When SiHCl3 adsorbed on Si(100)-(2×1), with one Cl on each dimer atom (1.18 nm² cell) is calculated with r2SCAN+rVV10 (remark: not checked against measurements), the ΔE_ads for the molecularly adsorbed state (negative = stable) is -0.27 eV.

We ran r2SCAN+rVV10 on Gd,Sc-codoped polar orthorhombic (Pca2_1) HfO₂ with Gd on 6.25% and Sc on 6.25% of the cation sites and compensating vacancies on 3.12% of the O sites (σ = 0, single SQS configuration, Hf₂₈Gd₂Sc₂O₆₂) and found that its volume/cation is 33.57 Å3 and its avg. polar displacement of anions vs. ideal fluorite lattice sites is 0.253 Å.

When a pair of neutral Zn and Ru atoms in vacuum (lowest electronic state found, relative to the separated-atom limit) is calculated with scalar-relativistic r2SCAN (remark: not checked against measurements), the pair potential V(r) at r = 0.3 Å is 8355.7 eV, the pair potential V(r) at r = 0.35 Å is 5614.7 eV, the pair potential V(r) at r = 0.4 Å is 3885.4 eV, the pair potential V(r) at r = 0.45 Å is 2786.5 eV, the pair potential V(r) at r = 0.5 Å is 2045.7 eV and the pair potential V(r) at r = 0.6 Å is 1069.0 eV.

We ran rev-vdW-DF2 on the elementary step Ru(CF₃C(O)CC(CF₃)O)(ads) → Ru(ads) + CF₃C(O)CC(CF₃)O(ads) on the Ru(0001) surface (remark: the saddle has no imaginary mode on a rigid slab) and found that its TS Ru···O distance (bond cleavage) is 2.84 Å, its net Bader charge on the adsorbate in the activated complex is -1.22 e and its ZPE correction to E_a,fwd is 0.01 eV.

We ran HSE06 + transition-state theory with a kT/h prefactor on a Si dangling bond (backed by three Si) near the interface of SiO2 on Si0.75Ge0.25(001) strained to Si (0.8 Å into the Si0.75Ge0.25 from interface 2, total charge 0, reaction: Si• + HF → Si-F + H) (remark: one path at one site in one model; the released atom ends up bonded, not free; the products have a lower arrangement; not checked against measurements) and found that its log10 k_−1 (k_−1 in s⁻¹, reverse step, ZPE-corrected) at 125 °C is -3.5 and its log10 k_−1 (k_−1 in s⁻¹, reverse step, ZPE-corrected) at 400 °C is 3.5.

We ran rev-vdW-DF2//r2SCAN+rVV10 on (cyclopentadienyl)tris(dimethylamido)hafnium adsorbed on a full inhibitor layer of butanoic acid (bound by nPrCOOH + OH* → C4H7O2* + H2O; 5.0 per nm²) on amorphous HfO₂ with 6.7×10¹⁴ OH/cm² (1.19 nm² supercell) (remark: not checked against measurements; one patch of a glass that a learned potential made) and found that its ΔE_ads for the molecularly adsorbed state (negative = stable) is -0.64 eV.

We ran r2SCAN+rVV10 on the reaction SiMe3(NHSiMe3) → SiMe3* + NHSiMe3* (SiMe3(NHSiMe3) = hexamethyldisilazane) on bare Cu(111) (0.88 nm² cell) (remark: crowded by its periodic images) and found that its Bader partial charge on the reacting Si atom in the transition-state structure is 2.47 e and its Bader partial charge on the reacting N atom in the transition-state structure is -1.71 e.

When Al(CH3CH(CH2)CH3)Cl2 adsorbed on Al/Ir-terminated IrAl(110) is calculated with detailed balance with unit sticking on optB88-vdW//rev-vdW-DF2 (remark: the same calculation in rev-vdW-DF2 missed its lab check on binding energies), the log10(k_des/s⁻¹) at 200 °C is -4.7, the log10(k_des/s⁻¹) at 300 °C is -0.7 and the log10(k_des/s⁻¹) at 400 °C is 2.0.

We ran rev-vdW-DF2 on OH* on Ru/Si-terminated RuSi(110) (CsCl-type) (surface cell area 0.97 nm²) (remark: not checked against measurements; the surface itself rearranges) and found that its E_f per adsorbate at 14.4 nm⁻² (average, referenced to H₂O(g) and H₂(g)) is -0.35 eV.

We ran HSE06+rVV10 on r2SCAN+rVV10 geometries on single V adatom on a free-standing pristine hexagonal SiO₂ bilayer (remark: not checked against measurements) and found that its through-sheet diffusion barrier from where the atom lands is 0.48 eV.

When a 5-atom Mo cluster on a free monolayer of MoS2, with one top S in 16 missing (unreacted with the surface) is calculated with r2SCAN+rVV10 (remark: this method missed its lab check; the flat form isn't level), the energy of the heaped or upright form less the flat-lying form is -1.56 eV.

When the reaction Sb(SH)₃⁺(g) → Sb(SH)₂⁺(g) + SH(g) is calculated with ωB97M-V//ωB97X-D3(BJ) (remark: not checked against measurements), the E_diss at 0 K is 1.11 eV.

When the gas-phase reaction Si(CH3)3(N(CH3)2) + SiCl(OSiH3)3 → SiCl(CH3)3 + Si(OSiH3)3(N(CH3)2) (second reactant: a molecular model of a chloride; surface modeled: silica) is calculated with ωB97X-D3(BJ), the new Si–Cl bond length in the first product is 2.08 Å, the Mayer's bond order for the new silicon-chlorine bond in the first-listed product is 1.09, the Hirshfeld charge of Si in the first product is 0.39 e, the length of the newly formed Si–N bond in the second product is 1.69 Å, the Mayer bond index for the Si-N bond formed in the second product is 1.21 and the Hirshfeld charge of the reaction-site Si atom in the second product is 0.57 e.

When AlH3(N(CH3)3) adsorbed on Al-terminated θ-CuAl2(001) precovered with 2.2 acac per nm² (1.83 nm² cell, acac: acetylacetonate) is calculated with rev-vdW-DF2 (remark: the surface itself rearranges; the layer rearranges into a higher form than its reference, and a lower one may exist; the layer has a lower arrangement that the search missed), the shortest adsorbate-to-substrate Al–Cu bond distance is 2.58 Å, the shortest adsorbate-surface Al-Al bond length is 2.71 Å, the shortest adsorbate-to-substrate H–Al bond distance is 1.74 Å, the intra-adsorbate Al–N bond length is 2.12 Å, the intra-adsorbate C–N bond length is 1.48 Å and the longest Al–H bond in the adsorbed species is 1.80 Å.

When dicarbonyl(methylcyclopentadienyl)(nitrosyl)molybdenum adsorbed on amorphous TiO₂ with 4.1×10¹⁴ OH/cm² (1.46 nm² surface unit cell, gas-phase pressure of 10 Pa) is calculated with transition-state theory on r2SCAN+rVV10 (remark: not checked against measurements; one patch of a glass that a learned potential made), the log10 of the equilibrium fractional coverage by the intact molecule at 250 °C, ignoring reactions is -5.4.

When CH3CH2C(O)CHCHCCH adsorbed on Mo(110) is calculated with rev-vdW-DF2, the shortest adsorbate-to-substrate C–Mo bond distance is 2.12 Å, the shortest adsorbate-to-substrate O–Mo bond distance is 2.15 Å, the longest C-C bond length in the adsorbate is 1.53 Å and the intra-adsorbate C–O bond length is 1.43 Å.

We ran r²SCAN on an O atom (bonded to 1 In, 1 Ga and 2 Zn; 2.96 Å from the defect) at an O vacancy holding one H (charge +1; as H on metal; the missing O was bonded to 1 In, 1 Ga and 1 Zn; nearest metals Zn at 1.7 Å, In at 2.1 Å, Ga at 2.5 Å, Ga at 3.0 Å and Zn at 3.6 Å) in non-crystalline In–Ga–Zn oxide with [In]:[Ga]:[Zn] = 2:1:1 (remark: such values missed their lab check; a learned potential made the glass; includes a lasting rearrangement of the glass) and found that its ¹⁷O QCC (C_Q) is -2.23 MHz and its asymmetry parameter η of the electric field gradient tensor is 0.85.

We ran ωB97M-V//ωB97X-D3(BJ) on gaseous GeMe(vinyl) (name: methyl(vinyl)germanium) (remark: not checked against measurements) and found that its vertical ionisation energy (VIE) is 8.28 eV, its adiabatic ionization energy (AIE) is 7.84 eV, its vertical EA is 0.54 eV, its electron affinity E(optimized neutral) − E(optimized anion) is 0.70 eV and its first VDE of the corresponding monoanion is 0.78 eV.

We ran LAK on r2SCAN geometries on a Ga atom (bonded to 4 O; 3.41 Å from the defect) at interstitial H (charge -1; as a hydroxyl; nearest metals Ga at 2.3 Å, Ga at 2.5 Å, In at 2.7 Å, Ga at 2.9 Å and In at 3.1 Å) in a-InGaO (In:Ga = 1:2) (remark: such values missed their lab check; a learned potential made the glass; metals trap two of the electrons, and in HSE06 such forms are almost never as stable as charge +1) and found that its ⁷¹Ga C_Q is 13.7 MHz.

We ran LAK on r2SCAN geometries on a Zn atom (bonded to 4 O; 2.77 Å from the defect) at an O vacancy (charge +2; the missing O was bonded to 1 Ga and 2 Zn; nearest metals Zn at 1.9 Å, Ga at 2.1 Å, Zn at 2.6 Å, Zn at 2.8 Å and Zn at 3.3 Å) in amorphous InGaZnO4 (remark: such values missed their lab check; a learned potential made the glass) and found that its ⁶⁷Zn quadrupolar coupling constant C_Q is 11.3 MHz.

We ran B2GP-PLYP-D3(BJ)//ωB97X-D3(BJ) on dissociative ionization of gaseous C₂F₅CH₂OH by electron impact to give rearranged CF₃CF₂CH₂O⁺, neutral H and 2 outgoing electrons (parent molecule: 2,2,3,3,3-pentafluoro-1-propanol) (remark: this method's mean absolute error is over its lab check's limit) and found that its thermochemical threshold at 0 K is 12.21 eV.

We ran r2SCAN+rVV10 on an antiparallel bilayer of MoSe2 on WSe2 in AbA CbC stacking (sites lettered from the bottom, anions in capitals, strained to a common lattice) (remark: not checked against measurements) and found that its total energy minus that of the AbA BaB stacking sequence is 21.45 meV per unit cell, its interlayer gap Δz between the interfacial atomic planes is 3.363 Å, its electrostatic potential difference (vacuum above minus vacuum below) is -33.1 mV, its in-plane rigid-layer mode frequency is 10.9 cm-1, its rigid-layer compressional mode frequency is 24.7 cm-1 and its sheet density of electrons donated by the lower layer to the upper layer is 0.96 ×10¹² cm⁻².

When silver in an interstitial position in beta-Si₃N₄ [P6₃/m] (overall spin moment 0 μB when the defect charge is +1, 1 μB when it is 0) is calculated with DD-r2SCAN + one-dimensional multiphonon theory with HSE06 coupling (remark: from an extrapolated curve; other routes probably dominate; such values missed their lab check badly, and real capture can be far faster), the direct NMP electron capture cross section, 300 K, charge state +1 is 1.3e-16 cm².

We ran r²SCAN on Pd5B2 [C2/c] (r2SCAN structure, axes b < c < a) and found that its average Fermi velocity is 5.54 ×10⁵ m/s.

We ran rev-vdW-DF2 on r2SCAN+rVV10 geometries on individual Ti atom on a free-standing 1H-MoSe₂ monolayer in which O occupies one Se site of the upper Se plane (remark: not checked against measurements; assumes that the spin changes freely) and found that its permeation barrier across the sheet, referenced to the lowest-energy site is 1.58 eV.

When the gas-phase reaction ReCp(CO)2(N2) → ReCp(CO)2 + N2 is calculated with CCSD(T)//PBE0-D3(BJ) (remark: not checked against measurements), the DH_298 (bond dissociation enthalpy) is 140.3 kJ mol⁻¹.

We ran r²SCAN on ScIr₃Si₇ (scandium iridium silicide) [R3̄c] (r²SCAN geometry) (remark: its Fermi surface is small, so slight doping could change this greatly) and found that its ballistic conductance per unit area across the (0001) plane is 0.0214 ×10¹⁵ S/m², its ballistic conductance per unit area across the (101̄0) plane is 0.0274 ×10¹⁵ S/m², its ballistic conductance per unit area across the (112̄0) plane is 0.0273 ×10¹⁵ S/m² and its ballistic conductance per unit area across the (101̄1) plane is 0.0278 ×10¹⁵ S/m².

When the gas-phase dissociative electron attachment e⁻ + Sn(SMe)4 → Sn(SMe)3⁻ + SMe is calculated with PBE0-D3(BJ)//ωB97X-D3(BJ) (remark: not checked against measurements), the thermochemical threshold at 0 K is -0.07 eV.

When the reaction O-H* + SiMe3(NMe2) → O-SiMe3* + HNMe2 (first ligand exchange) on hydroxylated bixbyite In2O3(111), with 3.4 bridging OH per nm² (1.78 nm² cell) is calculated with r2SCAN+rVV10 (remark: this method missed its lab check on barriers; a lower path may exist; the saddle may be that of another motion), the ΔE‡ (from the adsorbed state) is 0.74 eV, the ΔE_TS with reactants at infinite separation as reference is -0.22 eV, the reverse activation energy from the adsorbed products is 0.55 eV and the maximum uphill energy along the full pathway through desorption, from any state to any later one is 0.74 eV.

We ran r2SCAN+rVV10 on rutile-type TiO₂ with 2 substitutional Ba on the Ti sublattice and 2 vacancies on the O sublattice per 8-formula-unit cell (space group C2, fully optimized lattice, most stable atomic arrangement found) (remark: not checked against measurements; the rutile cell is probably only metastable; the rutile cell is partly reconstructed; functionals give different space groups; the structure is a saddle, not a minimum) and found that its O weight at the valence band maximum (VBM) is 0.96, its fraction of Ti character at the bottom of the conduction band is 0.93 and its fraction of O character at the bottom of the conduction band is 0.07.

We ran r2SCAN-D4/SMD//B3LYP-D4 on the aqueous cleavage of the Si-O bond of Si(OH)3-OSi(OH)3 (a cluster model of SiO2) by water (helped by H2SO4) (3 further explicit waters, etchant at 1 mol/L, its parts already together, associative path) (remark: this method missed its lab check; the change with temperature is unreliable) and found that its lg(k/s⁻¹) per bond from Eyring theory at 80 °C and c(preassociated etchant) = 1 mol/L is 1.1 and its lg(k/s⁻¹) per bond from Eyring theory at 160 °C and c(preassociated etchant) = 1 mol/L is 1.4.

When the aqueous-phase scission of the Si-C linkage by HF₂⁻ in the Si(CH₃)₃-CH₃ cluster representing an organosilicate low-κ dielectric (3 added explicit waters, c(etchant) = 1 mol/L, direct no-adduct path instead of the lowest path located) is calculated with LC-ωPBE-D3(BJ)/SMD//B3LYP-D4 (remark: this method missed its lab check), the effective activation Gibbs energy at 25 °C (maximum rise above the lowest preceding minimum, reactants included) is 209.9 kJ mol⁻¹.